First-principles data

| Crystal | Symmetry | System | Method | Result |
|---|---|---|---|---|
| Sc8Ru2Pt | Imm2, #44 | - | r2SCAN meta-GGA | interband ε2 (3 eV) 17; interband ε2 (5 eV) 8.2 |
| Pd6AgAu2 | C2/m | - | r2SCAN meta-GGA | states at the Fermi level per eV per atom of its element (Pd 4d) 1.23; states at the Fermi level per eV per atom of its element (Ag 4d) 0.091; states at the Fermi level per eV per atom of its element (Au 5d) 0.30 |
| La2Rh3PdSn2 | P3m1, #156 | - | r2SCAN meta-GGA | formation energy -0.8 eV/atom |
| Bi2SeS2 | Immm, #71 | - | r2SCAN+rVV10 | elastic constant (C11) 86.6 GPa; elastic constant (C12) 26.5 GPa; elastic constant (C13) 21.6 GPa; elastic constant (C22) 136 GPa; elastic constant (C23) 31.3 GPa; elastic constant (C33) 40.6 GPa |
| C2H4N12 | P21/c, #14 | - | r2SCAN meta-GGA | r2SCAN gap without the coupling 2.11 eV |
| TbAgTe2 | P-421m | - | r2SCAN+rVV10 | electrons per atom (filled shells, Ag 4d) 9.9; band centre from the valence band top (filled shells, Ag 4d) -4.08 eV; electrons per atom (filled shells, Tb 5d) 2.0; electrons per atom (filled shells, Te 5s) 1.7; band centre from the valence band top (filled shells, Te 5s) -11.03 eV; electrons per atom (filled shells, Te 5p) 4.6 |
| Na3Bi2UTe6 | C2/m, #12 | - | r2SCAN+rVV10 | electron effective mass 0.70 m_e |
| HfCo4Zn8 | I4/mmm, #139 | - | r2SCAN meta-GGA | states at Fermi level with spin-orbit coupling 0.45 per eV per atom; cohesive energy with spin-orbit coupling 2.89 eV/atom |
| La6P5F | C2/m | - | r2SCAN+rVV10 | mean Bader charge (La) 1.64 e; mean Bader charge (P) -1.79 e; mean Bader charge (F) -0.90 e |
| Zr2NiRh | Amm2, #38 | - | r2SCAN meta-GGA | field gradient Vzz (Ni) 3.30 ×10²¹ V/m²; field gradient's asymmetry (Ni) 0.51; quadrupole coupling size (Ni) 12.9 MHz; highest NQR line (Ni) 6.75 MHz; field gradient Vzz (Rh) 7.14 ×10²¹ V/m²; field gradient's asymmetry (Rh) 0.45 |
| Na2HfS3 | C2/m, #12 | - | r2SCAN shifted to the HSE06 gap | onset of direct absorption at 1 per μm 3.48 eV; calculated onset above band gap 0.46 eV; onset of direct absorption at 10 per μm 3.61 eV; direct absorption at 589 nm 0.00 per μm; efficiency of an ideal solar cell 0.5 μm thick by direct absorption 1.3 % |
| Ta9O21(AsO4) | I-4, #82 | - | r2SCAN meta-GGA | elastic constant (C16) -69.6 GPa |
| Na2TlPuBr6 | R3 | - | r2SCAN+U | magnetisation 0.17 T |
| MnNi6Ga5 | Cmmm | - | r2SCAN meta-GGA | field gradient Vzz (Mn) 0.24 ×10²¹ V/m²; field gradient's asymmetry (Mn) 0.38; quadrupole coupling size (Mn) 1.89 MHz; highest NQR line (Mn) 0.552 MHz |
| Y4BiSb2Se | P2/m, #10 | - | r2SCAN+rVV10 | elastic constant (C11) 120 GPa; elastic constant (C12) 34.3 GPa; elastic constant (C13) 47.9 GPa; elastic constant (C22) 121 GPa; elastic constant (C23) 48.4 GPa; elastic constant (C33) 107 GPa |
| Fr2AmB2O7 | C2/c, #15 | - | r2SCAN meta-GGA | sizes of spin moments (with spin-orbit coupling, Am) 2.55 μB; net spin moment (with spin-orbit coupling) 2.89 μB per formula unit |
| Li2MgHfSe4 | P2/m, #10 | - | r2SCAN meta-GGA | energy above hull 17 meV/atom; cohesive energy 4.16 eV/atom; density 5.39 g/cm³; formation energy with spin-orbit coupling -1.496 eV/atom |
| La2Pd3CuSb4 | P-4m2 | - | r2SCAN meta-GGA | field gradient Vzz (La) 2.66 ×10²¹ V/m²; field gradient's asymmetry (La) 0.63; quadrupole coupling size (La) 13.2 MHz; highest NQR line (La) 2.72 MHz; field gradient Vzz (Cu) -0.83 ×10²¹ V/m²; field gradient's asymmetry (Cu) 0.00 |
| YAg6Ga2 | P4/mmm | - | r2SCAN meta-GGA | absorption of a small sphere in water (400 to 700 nm) 28 μm²/μm³; absorption of a small sphere in water (700 to 1350 nm) 3.2 μm²/μm³ |
| InCrSn2Cl8 | P-1, #2 | - | r2SCAN+U+rVV10 | hole mass (at 22° from the normal to the ab plane) 0.69 m_e; hole mass (at 28° from [110]) 8.0 m_e; hole mass (at 19° from a) 21 m_e |
| Mn2Si2O7 | C2/m | - | r2SCAN+U | largest spin moment within a sphere 3.31 μB |
| Hf3Ni | Pm-3n, #223 | - | r2SCAN meta-GGA | plasma frequency 4.14 eV; rms Fermi velocity 3.09 ×10⁵ m/s; resistivity times mean free path 10.0 ×10⁻¹⁶ Ω m² |
| La3Rh7Sb4 | C2/m, #12 | Mössbauer hyperfine parameters of 121Sb | r2SCAN meta-GGA | mean isomer shift against InSb 1.81 mm/s |
| CaV2O5 | Cmcm, #63 | - | r2SCAN+U | gap slope with pressure -10.6 meV/GPa; calculated gap slope with log volume 0.94 eV; calculated least direct gap slope with log volume 0.87 eV; log moment slope with log volume 0.26; hydrostatic bulk modulus 88.9 GPa |
| SrMg11Au | C2/m, #12 | - | r2SCAN meta-GGA | states at the Fermi level 0.48 per eV per atom |
| RbOsHBr6 | P1 | - | r2SCAN+rVV10 | magnetic moment 0.0 μB/atom |
| Pu3Zn22 | I41/amd, #141 | - | r2SCAN meta-GGA | mean Bader basin volume (Pu) 22.1 Å³; mean Bader basin volume (Zn) 15.2 Å³ |
| C16H12FNO5S | P-1, #2 | - | r2SCAN+rVV10 | electrons per atom (filled shells, C 2p) 2.7; band centre from the valence band top (filled shells, C 2p) -4.66 eV; electrons per atom (filled shells, H 1s) 0.7; band centre from the valence band top (filled shells, H 1s) -5.24 eV; electrons per atom (filled shells, O 2p) 4.6; band centre from the valence band top (filled shells, O 2p) -3.98 eV |
| ErCu(TeO3)2Br | P21/c, #14 | - | r2SCAN+U | formation energy -1.8 eV/atom |
| Na3ZrF8 | Cmcm, #63 | - | r2SCAN meta-GGA | magnetic moment 0.0 μB/atom |
| SrCaTi2Ge2O10 | P21 | - | r2SCAN meta-GGA | electrons per atom (filled shells, Ti 3d) 1.9; band centre from the valence band top (filled shells, Ti 3d) -2.92 eV; electrons per atom (filled shells, Ge 4s) 0.5; band centre from the valence band top (filled shells, Ge 4s) -6.85 eV; electrons per atom (filled shells, Ge 4p) 1.0; band centre from the valence band top (filled shells, Ge 4p) -3.99 eV |
| Ba3NbAs4 | Pnma | - | r2SCAN+rVV10 | formation energy -1.2 eV/atom |